DFT results

According to r2SCAN, averaged at 300 K, over all directions, CsIn3O5 (cesium indium oxide) (space group No. 62) has an average hole effective mass of 8.99 m_0. According to r2SCAN+rVV10, averaged at 300 K, YMoB4 (yttrium molybdenum boride) (space group No. 55) has an average hole effective mass of 0.47 m_0. At the r2SCAN, averaged at 300 K, over all directions level, Al4CON2 (space group No. 121) shows an average hole effective mass of 1.05 m_0. According to r2SCAN, averaged at 300 K, over all directions, SrSi2O5 (space group No. 64) has an average hole effective mass of 2.12 m_0. According to r2SCAN, without spin-orbit coupling, averaged at 300 K, over all directions, chalcopyrite MgSnAs2 (space group I-42d) has an average hole effective mass of 0.51 m_0. According to r2SCAN, averaged at 300 K, over all directions, ZrMo2O8 (zirconium molybdenum oxide) (space group No. 15) has an average hole effective mass of 3.54 m_0. According to r2SCAN, without spin-orbit coupling, averaged at 300 K, over all directions, CaSc2Se4 (calcium scandium selenide) (space group No. 227) has an average hole effective mass of 2.09 m_0. At the r2SCAN, averaged at 300 K, over all directions level, BaReN3 (barium rhenium nitride) (space group No. 15) shows an average hole effective mass of 5.34 m_0. At the r2SCAN+rVV10, averaged at 300 K level, CaAl2Se2S2 (space group R-3m) shows an average hole effective mass of 1.68 m_0. According to r2SCAN+rVV10, averaged at 300 K, Ag2SnTe2S (space group Cmc21) has an average hole effective mass of 1.10 m_0. According to r2SCAN, averaged at 300 K, over all directions, SrCdS2 (space group Pnma) has an average hole effective mass of 0.93 m_0. According to r2SCAN+rVV10, averaged at 300 K, Li2ZnSiTe4 (space group No. 121) has an average hole effective mass of 0.92 m_0. According to r2SCAN+rVV10, without spin-orbit coupling, averaged at 300 K, Hg3SbI2Cl (space group No. 6) has an average hole effective mass of 0.20 m_0. According to r2SCAN+rVV10, averaged at 300 K, MgCd7Te8 (magnesium cadmium telluride) (space group No. 216) has an average hole effective mass of 0.62 m_0. At the r2SCAN, without spin-orbit coupling, averaged at 300 K, over all directions level, ScAlCO (space group P63mc) shows an average hole effective mass of 0.91 m_0. According to r2SCAN+rVV10, without spin-orbit coupling, averaged at 300 K, over all directions, SrSbO2Cl (space group No. 63) has an average hole effective mass of 2.556 m_0. At the r2SCAN+rVV10, averaged at 300 K level, Bi2Sn2Te5 (bismuth tin telluride) (space group No. 164) shows an average hole effective mass of 0.31 m_0. According to r2SCAN+rVV10, without spin-orbit coupling, averaged at 300 K, over all directions, luzonite-type In3GaAs4 (space group No. 215) has an average hole effective mass of 0.45 m_0. According to r2SCAN, averaged at 300 K, over all directions, Ca2V2O7 (calcium vanadium oxide) (space group No. 2) has an average hole effective mass of 8.08 m_0. According to r2SCAN, averaged at 300 K, over all directions, Bi4MgO9 (bismuth magnesium oxide) (space group No. 13) has an average hole effective mass of 2.67 m_0. According to r2SCAN+rVV10, averaged at 300 K, HfZrS6 (space group Pm) has an average hole effective mass of 0.93 m_0. At the r2SCAN+rVV10, without spin-orbit coupling, averaged at 300 K, over all directions level, HgGa4As4S (space group R3m) shows an average hole effective mass of 0.36 m_0. At the r2SCAN, averaged at 300 K, over all directions level, Bi3B5O12 (space group No. 62) shows an average hole effective mass of 3.16 m_0. At the r2SCAN, averaged at 300 K, over all directions level, Rb2AlF5 (rubidium aluminum fluoride) (space group No. 123) shows an average hole effective mass of 25.79 m_0.